SrZr3N4 (R-3m), (01-15) surface
functional: r²SCAN
surface energy: 1.44 J/m2

Ca4PdO6 (R-3c)
functional: r²SCAN
lattice thermal conductivity along a at 300 K by the Boltzmann equation in r2SCAN: 3.46 W/(m K)
lattice thermal conductivity along b at 300 K by the Boltzmann equation in r2SCAN: 3.46 W/(m K)
lattice thermal conductivity along c at 300 K by the Boltzmann equation in r2SCAN: 5.45 W/(m K)
free path beyond which half of the heat is carried at 300 K by the Boltzmann equation in r2SCAN: 13.7 nm
mean lattice thermal conductivity with one isotope of each element at 300 K by the Boltzmann equation in r2SCAN: 4.15 W/(m K)
share of the heat-carrying phonons' scattering that is by four-phonon collisions at 300 K by the Boltzmann equation in r2SCAN: 9.0 %

Ca3In2Ge3O12 garnet
functional: r2SCANh, of the electrons alone, at long wavelengths
birefringence: 0.000
refractive index: 1.833

NaWO3 (Pm-3m)
functional: r²SCAN
net moment: 0.00 μB/atom

MnNiP (Pnma)
functional: r²SCAN
ratio of the second-greatest to the greatest of the three principal plasma energies: 0.79
share of sunlight that a flat surface absorbs: 48 %
transmittance of daylight through a film 10 nm thick: 26 %
plasmonic quality −ε1/ε2 at 633 nm: 0.00
reflectance at 633 nm: 48 %
contrast of the reflectance between polarisations at 633 nm: 5 points

CaNi(CO3)2 (R-3)
functional: r2SCAN+U
remark: without scattering by spins
lattice thermal conductivity along a at 300 K by the Boltzmann equation in r2SCAN+U: 7.35 W/(m K)
lattice thermal conductivity along b at 300 K by the Boltzmann equation in r2SCAN+U: 7.35 W/(m K)
lattice thermal conductivity along c at 300 K by the Boltzmann equation in r2SCAN+U: 6.05 W/(m K)
lattice thermal conductivity in its best direction at 300 K by the Boltzmann equation in r2SCAN+U: 7.35 W/(m K)
mean lattice thermal conductivity with one isotope of each element at 300 K by the Boltzmann equation in r2SCAN+U: 6.96 W/(m K)

Sr3GeO5 (I4cm)
functional: r²SCAN
density: 5.18 g/cm³
energy above competing phases: 24 meV/atom
cohesive energy: 5.38 eV/atom

MnTiSe4 (P-3m1)
functional: r²SCAN
reflectance at 58.4 nm by TDDFT: 10.6 %
reflectance at 30.4 nm by TDDFT: 0.07 %
depth of absorption at 58.4 nm by TDDFT: 18.3 nm
depth of absorption at 30.4 nm by TDDFT: 56.2 nm

Nd2Rh3Pb5 (Cmc2_1)
functional: Meep, on r2SCAN
wire-grid extinction ratio at 365 nm: 30.9 dB
wire-grid transmittance at 365 nm: 65 %

Sm3MgMn4Si4 (P4mm)
functional: r²SCAN
energy of formation: -0.54 eV/atom

ScGaO3 (Pna2_1)
functional: r2SCAN+rVV10
largest longitudinal piezoelectric stress coefficient: 0.26 C/m²
largest longitudinal piezoelectric strain coefficient: 2.87 pC/N
largest longitudinal piezoelectric voltage coefficient: 23.3 mV m/N
largest piezoelectric shear coefficient: 3.7 pC/N
hydrostatic piezoelectric coefficient: 0.6 pC/N
largest coupling of a longitudinal thickness vibration: 0.2 %

cubic spinel zinc germanate
functional: r²SCAN
shear modulus: 75 GPa
Young's modulus: 199 GPa